Computed values

formula & case & functional & remark & surface-normal component of the infrared intensity per cell [km/mol] \\
\hline
α-cristobalite SiO2(101) surface with 4.9 single silanol groups per nm² & band of the antisymmetric N-C stretch of CH3 bonded to N (mixed with the rock of CH3 bonded to N; the 3rd highest in wavenumber of 3 such; one mode per cell) at the reacting site after the step Hf-O-H* + SiH(NMe2)3 → Hf-O-SiH(NMe2)2* + HNMe2 (earlier: HfCl4 binds at O-H and loses Cl as HCl, then H2O replaces the grafted group's Cl with OH, releasing HCl (three times)), 1.6 nm² cell & rev-vdW-DF2 & not checked against measurements; the product may have lower forms & 24 \\